Computed values

With HSEsol, we obtain for In1 O8 Rh2 Sc1 Zn2 (space group C2/m, monoclinic) an electron effective mass of 0.51 m_e.

Calculations on Ag1 Sc1 Se1 Te1 (space group R-3m, rhombohedral) with r2SCAN yield an electron effective mass of 0.80 m_e.